Calculated properties

wurtzite GaN in P63mc, Zn on Ga's site next to interstitial F, charge -1, spin 1/2, about Cs symmetry, nucleus: Ga with 4 N at 1.94 to 1.95 Å, 4.14 Å from the atom with the most spin, mean of 2 alike by DD-PBE0 on HSE06 geometries (remark: the isotropic part lacks core polarization) → Fermi contact term for ⁶⁹Ga -3.02 MHz, b(⁶⁹Ga) (axial hf term, A∥ = a + 2b) 1.69 MHz